Simulation summary

We ran r2SCAN on Li2Ca3Ga9 in Immm, No. 71 and found that its formation energy from the elements is -0.51 eV per atom.